Calculated properties

| compound | symmetry | system | method | result |
|---|---|---|---|---|
| Ta2W3N5 | Amm2 | at 5 GPa | PBEsol | density of states within about 0.2 eV of the Fermi level 0.371 states/eV per atom |
| cubic Nb3TaC4 | Pm-3m | - | LDA | density of states within about 0.2 eV of the Fermi level 0.338 states/eV per atom |
| tetragonal dichromium boride | - | (001)-plane biaxial strain: +2%, cell clamped out of plane | PBEsol | density of states within about 0.2 eV of the Fermi level 0.938 states/eV per atom; energy relative to the unstrained cell 16.24 meV/atom; mean in-plane stress, positive in tension 13.32 GPa |
| orthorhombic lithium ruthenate | Immm | - | PBEsol+SOC | density of states within about 0.2 eV of the Fermi level 0.484 states/eV per atom; largest spin moment on one atom 0.849 μB; largest orbital moment on one atom, in size 0.039 μB |
| Ta3Co5 | Cmmm | - | r²SCAN | density of states within about 0.2 eV of the Fermi level 0.869 states/eV per atom |
| tetragonal PtNb | P4/nmm | keeping the NbCu lattice | HSE06 | density of states within about 0.2 eV of the Fermi level 0.402 states/eV per atom |
| orthorhombic AlIn4N3Sb2 | Imm2 | - | PBEsol | density of states within about 0.2 eV of the Fermi level 0.181 states/eV per atom |
| cubic AgPdY2 | Fm-3m | - | HSEsol | density of states within about 0.2 eV of the Fermi level 0.536 states/eV per atom; mean Fermi velocity 7.309 10⁵ m/s |